First-principles data

Q: What does ωB97X-D3(BJ) give for gaseous MgMe(OH) (name: hydroxo(methyl)magnesium)?
A: The zero-point vibrational energy (ZPVE) is 1.271 eV, the lowest harmonic vibrational wavenumber is 122 cm-1 and the max. harmonic vib. freq. is 4084 cm-1.

Q: What does ωB97X-D3(BJ) give for gaseous Ga(EtCp)Me⁺ (singlet, cation of: (ethylcyclopentadienyl)(methyl)gallium)?
A: The zero-point vibrational energy (ZPVE) is 4.861 eV.

Task: estimate the ωB97X-D3(BJ) result for gaseous SH(NEtMe) (name: (ethylmethylamido)hydridosulfur).
Answer: zero-point vibrational energy (ZPVE) 3.293 eV

Task: estimate the ωB97X-D3(BJ) result for gaseous tBu (name: tert-butyl radical).
Answer: zero-point vibrational energy (ZPVE) 3.189 eV